Computed values

crystal, case, functional, remark, mean length of the stretching bonds [Å]
amorphous SiO2 with 4.1 OH/nm², "band of the Si-O stretch of O bonded to Hf and Si (mixed with the symmetric Hf-O stretch of O bonded to Hf and Si; motion of the slab's own bonds; the higher in wavenumber of 2 such; one mode per cell) at the reacting site after the step (O)2HfCl2* + H2O → (O)2HfCl(OH)* + HCl (earlier: HfCl4 binds at O-H and loses Cl as HCl, then the grafted group loses Cl as HCl to another O-H), cell area 1.5 nm²", HSE06-D3(BJ), "one small patch, and a learned potential made the glass; the product may have lower forms", 1.590